Crystal	System	Theory	Remark	Result
the gas-phase reaction HfEt(OMe)3 → Hf(OMe)3 + Et	-	PBE0-D3(BJ)	not checked against measurements	bond dissociation enthalpy at 298 K 284.7 kJ/mol; reaction entropy at 298 K and 1 bar 211 J/(mol K)
the gas-phase reaction WCl(NH2)5 → W(NH2)5 + Cl	-	r²SCAN-D4//PBE0-D3(BJ)	-	bond dissociation enthalpy at 298 K 292.5 kJ/mol
the gas-phase reaction Ga(iPr)3 → Ga(iPr)2 + iPr	-	PBE0-D3(BJ)	not checked against measurements	bond dissociation enthalpy at 298 K 255.2 kJ/mol; reaction entropy at 298 K and 1 bar 204 J/(mol K)
the gas-phase reaction ZrCl3I → ZrCl2I + Cl	-	ωB97M-V//PBE0-D3(BJ)	not checked against measurements	bond dissociation enthalpy at 298 K 470.8 kJ/mol; Gibbs energy of reaction at 298 K and 1 bar 428 kJ/mol; Gibbs energy of reaction at 500 K and 1 bar 399 kJ/mol; Gibbs energy of reaction at 700 K and 1 bar 370 kJ/mol
gas-phase reaction BiH2(NHMe) → BiH2 + NHMe	-	ωB97M(2)//PBE0-D3(BJ)	not checked against measurements	bond dissociation enthalpy at 298 K 194.1 kJ/mol
gas-phase reaction AlMe2(iPr-amd) → AlMe2 + iPr-amd	iPr-amd: N,N'-diisopropylacetamidinato	r²SCAN-D4//PBE0-D3(BJ)	not checked against measurements	bond dissociation enthalpy at 298 K 483.8 kJ/mol
gas-phase reaction Ti(iPr)4 → Ti(iPr)3 + iPr	-	PBE0-D3(BJ)	-	bond dissociation enthalpy at 298 K 228.1 kJ/mol; reaction entropy at 298 K and 1 bar 192 J/(mol K)
gas-phase reaction Si(CH2Ph)Cl3 → SiCl3 + CH2Ph	-	PBE0-D3(BJ)	-	bond dissociation enthalpy at 298 K 320.9 kJ/mol; reaction entropy at 298 K and 1 bar 187 J/(mol K)
gas-phase reaction MoO2Et2 → MoO2Et + Et	-	r²SCAN-D4//PBE0-D3(BJ)	-	bond dissociation enthalpy at 298 K 248.6 kJ/mol
gas-phase reaction CoCl2(OMe2) → CoCl2 + Me2O	-	ωB97M-V//PBE0-D3(BJ)	this method missed its lab check	bond dissociation enthalpy at 298 K 78.3 kJ/mol; Gibbs energy of reaction at 298 K and 1 bar 41 kJ/mol; Gibbs energy of reaction at 500 K and 1 bar 14 kJ/mol; Gibbs energy of reaction at 700 K and 1 bar -13 kJ/mol
gas-phase reaction SeCl(OSiMe3) → SeCl + OSiMe3	-	ωB97M-V//PBE0-D3(BJ)	not checked against measurements	bond dissociation enthalpy at 298 K 274.6 kJ/mol; Gibbs energy of reaction at 298 K and 1 bar 226 kJ/mol; Gibbs energy of reaction at 500 K and 1 bar 192 kJ/mol; Gibbs energy of reaction at 700 K and 1 bar 157 kJ/mol
gas-phase reaction LiEt → Li + Et	-	ωB97M-V//PBE0-D3(BJ)	not checked against measurements	bond dissociation enthalpy at 298 K 175.0 kJ/mol; Gibbs energy of reaction at 298 K and 1 bar 139 kJ/mol; Gibbs energy of reaction at 500 K and 1 bar 114 kJ/mol; Gibbs energy of reaction at 700 K and 1 bar 90 kJ/mol